## HfZrO4 in Pc, F on O's site next to Sr on Hf's site, polar orthorhombic phase, Hf and Zr in alternate (001) planes, charge 0, spin 1/2, on the O site with 2 Hf and 1 Zr at a mean 2.11 Å, about C1 symmetry, nucleus: Sr with 1 F at 2.25 Å and 7 O at 2.31 to 3.13 Å, part of the defect, 4.67 Å from the atom with the most spin
DFT-HSE06 results
remark: this charge is never the stable one; the defect's images may have set the spin's place
net f spin on the atom (in its PAW sphere): 0.001 electrons